Task: estimate the r2SCAN+rVV10 result for the reaction Ta-N + H2O → Ta-OH + H-N of one molecule with one Ta-N bond in Ta3N5 with an amorphous structure (at one 1.93 Å bond picked for a low transition state and for a low product, with the attacked Ta bonded to 6 N, and the leaving N to 2 Ta at an angle of 145° to the bond, in the product) (remark: a learned potential made the glass; other bonds change too; the attacked bond doesn't fully break).
Answer: distance from the attacked Ta to the leaving N 2.06 Å, distance from the attacked Ta to the molecule's O 2.43 Å, distance from the molecule's O to the transferred H 2.38 Å and distance from the leaving N to the transferred H 1.03 Å